Simulation summary

Er5Si3/H-terminated diamond(110) interface by r²SCAN with HSE06 band edges (remark: this method failed its lab check; 4f levels left out) → n-type Schottky barrier 4.31 eV, p-type Schottky barrier 0.99 eV
P42/mcm AgTaF6(001) on Fm-3m Xe(100) by r²SCAN+rVV10 → separation work 0.23 J/m2, minimum interfacial distance 2.90 angstrom, interface dipole 1.08 eV
Nb5Si3(100) [I4/mcm]/Cs2HgO2(001) [I4/mmm] by r²SCAN+rVV10 → minimum interfacial distance 1.81 angstrom, interface dipole 3.31 eV
Ta on AlP(001) by r²SCAN with HSE06 band edges (remark: this method failed a lab check: a barrier's change between two contacts on one III–V crystal; this method failed a lab check: a barrier's change between two nitrides or other such compounds on Si or Ge) → n-type Schottky barrier 0.73 eV, p-type Schottky barrier 1.53 eV